| formula | case | method | remark | log10 of the reaction probability per collision from the gas (300 °C, if the layer doesn't block it) |
|---|---|---|---|---|
| elementary step *H2O2 → 2 *OH on Mo(110) in the presence of 12.5 preadsorbed CO species per nm² | 1.12 nm² surface supercell | harmonic transition-state theory on r²SCAN+rVV10//rev-vdW-DF2 | the same calculation in rev-vdW-DF2 missed its lab check on clean surfaces' barriers; any barrier to entering the layer is left out; no saddle was found on the path | 0.0 |
| the reaction Rh(EtCp)(cod)* → Rh(EtCp)* + cod* on Rh(211) precovered with 1.1 (EtCp) per nm² | 1.78 nm² cell, cod: 1,5-cyclooctadiene | harmonic transition-state theory on optB88-vdW//rev-vdW-DF2 | the same calculation in rev-vdW-DF2 missed its lab check on clean surfaces' barriers; DFT didn't follow the whole path; may be too fast, as any rise to the separated fragments isn't counted | 0.0 |
| decomposition of adsorbed HI to H and I adatoms on Si-terminated tetragonal-phase WSi2(112) already carrying 14.5 F adatoms per square nanometer | 1.24 nm² surface supercell | harmonic transition-state theory on RPBE//rev-vdW-DF2 | the layer has a lower arrangement that the search missed; the surface itself rearranges; counts from the reactant's rearranged layer; the top may be too high, as its layer is in a higher form than the reactant's; may include a further rebuilding of the surface | -14.7 |
| reaction ScCp3* → ScCp2* + (Cp)* on Al/Sc-terminated Al3Sc(111) precovered with 3.4 C2H5 per nm² | 2.03 nm² surface supercell | harmonic transition-state theory on optB88-vdW//rev-vdW-DF2 | the same calculation in rev-vdW-DF2 missed its lab check on clean surfaces' barriers; the layer rearranges into a higher form than its reference, and a lower one may exist; any barrier to entering the layer is left out; only an estimate, as no saddle converged; may be too fast, as any rise to the separated fragments isn't counted | 0.0 |
| elementary step CH3CH(CH3)OH* → CH3CH(CH2)OH* + H* on CH3-covered Ru(0001) with 5.9 preadsorbed CH3 per nm² | 1.02 nm² surface supercell | harmonic transition-state theory on optB88-vdW//rev-vdW-DF2 | the same calculation in rev-vdW-DF2 missed its lab check on clean surfaces' barriers; any barrier to entering the layer is left out; may be too fast, as any rise to the separated fragments isn't counted | -5.1 |
| the reaction Ir(MeCp)(cod)* → Ir(MeCp)* + cod* on Ir(111) precovered with 7.4 O per nm² | 1.61 nm² cell, cod: 1,5-cyclooctadiene | harmonic transition-state theory on rev-vdW-DF2 | this method missed its lab check on clean surfaces' barriers; DFT didn't follow the whole path; may be too fast, as any rise to the separated fragments isn't counted | -9.0 |
| the reaction Co(iPr-dad)2* → Co(CH3CH(CH3)NCHCNCH(CH3)CH3)(iPr-dad)* + H* on Si-terminated CoSi2(111) precovered with 6.1 H per nm² | 1.49 nm² cell, iPr-dad: 1,4-diisopropyl-1,4-diazabutadiene | harmonic transition-state theory on rev-vdW-DF2 | this method missed its lab check on clean surfaces' barriers; any barrier to entering the layer is left out; may be too fast, as any rise to the separated fragments isn't counted | -4.8 |
| reaction Co(tmeda)Cl2* → CoCl2* + tmeda* on Co/Si-terminated CoSi(100) precovered with 6.4 Cl per nm² | 1.56 nm² cell, tmeda: tetramethylethylenediamine | harmonic transition-state theory on optB88-vdW//rev-vdW-DF2 | the same calculation in rev-vdW-DF2 missed its lab check on clean surfaces' barriers; the barrier may be far too high, as the path may not begin at the reactant's lowest pose; any barrier to entering the layer is left out; only an estimate, as no saddle converged; may be too fast, as any rise to the separated fragments isn't counted | -2.2 |